DFT results

formula & space group & system & functional & remark & result \\
\hline
wurtzite CdS & - & neutral Cd interstitial, 36-atom simulation cell & mBJ & doubtful & net magnetic moment of the simulation cell (spin only) 0.000 μB \\
Si2N2O & Cmc21 & Bi substituting for Si, 12.5% Bi & PBE & - & net magnetic moment of the simulation cell (spin only) 1 μB; largest local magnetic moment (spin contribution) 0.165 μB \\
WSSe & P$\bar{6}$m2, no. 187 & neutral vacancy on the W sublattice (next to 6 S), 24-atom simulation cell & PBE+D3(BJ) & doubtful: the moment doesn't fit the electron count, so bands are partly filled on this k-mesh & net magnetic moment of the simulation cell (spin only) 0.688 μB; largest local magnetic moment (spin contribution) 0.104 μB \\
Al$_7$P$_2$As$_5$ & R3m, no. 160 & substitutional Ge impurity at the Al site (site 5 of 7), with 14.3% germanium & PBE & doubtful & net magnetic moment of the simulation cell (spin only) 0.127 μB; largest local magnetic moment (spin contribution) 0.038 μB \\
LuBi$_2$O$_4$Cl & P4/mmm, no. 123 & neutral Bi interstitial, 32-atom simulation cell & r²SCAN & - & net magnetic moment of the simulation cell (spin only) 1 μB; largest local magnetic moment (spin contribution) 0.466 μB \\
InVC$_2$ & R3m, no. 160 & substitutional P impurity at the C site (next to 1 In and 3 V), with 7.14% phosphorus & revPBE & doubtful: the moment doesn't fit the electron count, so bands are partly filled on this k-mesh & net magnetic moment of the simulation cell (spin only) 0.529 μB; largest local magnetic moment (spin contribution) 0.103 μB \\
polar orthorhombic ZrO$_2$ & - & neutral vacancy on the Zr sublattice, 24-atom simulation cell & PBEsol & doubtful: the moment doesn't fit the electron count, so bands are partly filled on this k-mesh & net magnetic moment of the simulation cell (spin only) 1.017 μB; largest local magnetic moment (spin contribution) 0.167 μB \\
thenardite (Na2SO4) & Fddd & N substituting for O, 1 in 16 & r2SCAN+rVV10 & - & net magnetic moment of the simulation cell (spin only) 1 μB; largest local magnetic moment (spin contribution) 0.458 μB \\
ZrSn2S6 & - & Sb substituting for Sn in a sheet, 1 in 6 & HSE06 & doubtful & net magnetic moment of the simulation cell (spin only) 1 μB \\
HfSi$_2$N$_4$ & Cc, no. 9 & substitutional C impurity at the N site (site 1 of 4), 1 of 16 replaced & PBE & doubtful & net magnetic moment of the simulation cell (spin only) 1 μB \\
Al$_3$PAs$_2$ & Cc, no. 9 & neutral vacancy on the As sublattice (site 1 of 2), 36-atom simulation cell & PBEsol & doubtful: the moment doesn't fit the electron count, so bands are partly filled on this k-mesh & net magnetic moment of the simulation cell (spin only) 0.549 μB; largest local magnetic moment (spin contribution) 0.035 μB \\
ordered Sn$_{0.75}$Ge$_{0.25}$O$_2$ & Cmmm, no. 65 & neutral vacancy on the Sn sublattice (site 1 of 2), 48-atom simulation cell & PBEsol & - & net magnetic moment of the simulation cell (spin only) 3.926 μB; largest local magnetic moment (spin contribution) 0.450 μB \\
Bi5SbSe6 & P3m1 & Sn substituting for Bi (site 3 of 5), 1 in 15 & vdW-DF-cx & doubtful & net magnetic moment of the simulation cell (spin only) 0.071 μB; largest local magnetic moment (spin contribution) 0.008 μB \\
CaFe2Si4O12 & C2 & F substituting for O (site 5 of 6), 1 in 24 & PBEsol & not the ground state & net magnetic moment of the simulation cell (spin only) 19 μB; largest local magnetic moment (spin contribution) 3.687 μB \\
antifluorite Li$_2$Se & Fm$\bar{3}$m, no. 225 & substitutional I impurity at the Se site, 1 of 16 replaced & r²SCAN & doubtful & net magnetic moment of the simulation cell (spin only) 0.111 μB; largest local magnetic moment (spin contribution) 0.001 μB \\
GeCrTe$_3$ & R$\bar{3}$, no. 148 & neutral vacancy on the Cr sublattice, 30-atom simulation cell & rev-vdW-DF2 & doubtful: the moment doesn't fit the electron count, so bands are partly filled on this k-mesh & net magnetic moment of the simulation cell (spin only) 13.78 μB; largest local magnetic moment (spin contribution) 3.021 μB \\